DFT results

formula  space group  case  theory  remark  result
Pb<sub>2</sub>Hg<sub>2</sub>Se<sub>3</sub>Te  Pm, no. 6  -  PBEsol  -  average of the 4 shortest interatomic distances from the Pb site 3.021 Å
Au<sub>2</sub>PbPSb  Amm2, no. 38  +1.2% uniaxial strain along [010]  PET-OMAD-S (machine-learned potential)  -  volume 25.3 Å3/atom
ordered GaSe<sub>0.75</sub>S<sub>0.25</sub>  P3m1, no. 156  -  PET-OMAD-S+D3(BJ) (machine-learned potential)  -  volume 22.2 Å3/atom
Sb2Se2Te  R-3m  -1% biaxial strain in the (0001) plane  HSE06@PBE  -  calculated bandgap energy 0.46 eV
Li<sub>2</sub>TaAsO<sub>6</sub>  R-3, no. 148  -  PBE  doubtful: it includes the strain energy of another functional's geometry  formation energy from the elements -2.04 eV atom⁻¹
Hf2ZrTiO8  P-42m  +1.5% biaxial strain in the (001) plane  PET-OMat-S (machine-learned potential)  -  lowest Γ-point phonon frequency excluding acoustic modes (imaginary reported as negative) 92.76 cm^-1
rubidium carbide (RbC<sub>8</sub>)  P6/mmm, no. 191  +1.5% biaxial strain in the (0001) plane  PBEsol  -  density of states within about 0.2 eV of the Fermi energy 0.234 states/eV per atom; strain energy 11.31 meV/atom; mean in-plane stress (negative in compression) 9.242 GPa
GeSi6  R3m  -1% biaxial strain in the (0001) plane  TPSS  -  harmonic average of the effective mass of holes over crystal directions 0.225 m_0